According to rVV10, a 2D sheet of tetragonal SnCuO2 (P4mm, No. 99) (2L) (remark: doubtful) has a mean density of states in a window of roughly ±0.2 eV centred on E_F of 0.280 states/eV per atom.
At the SevenNet-l3i5 (machine-learned potential) level, the monoclinic ScGaO3(001) surface (C2/m, No. 12) (11.7-Å-thick slab) shows a surface formation energy of 1.38 J/m^2.
At the GGA-PBEsol level, monoclinic Cu2AlInW4O16 (C2, No. 5) shows an E_f of -1.98 eV atom⁻¹.
At the GGA-PBEsol level, the O_H defect (2-fold site) in tetragonal K2MgH4 (I4/mmm, No. 139) (biaxial ε_∥ = +3.6% on (001), 5% O) shows a unit-cell edge length a of 4.135 Å, a c-axis length of 13.18 Å, an average distance from the dopant site to its 2 nearest neighbors of 1.954 Å and a change in cell volume per atom of 0.039 %.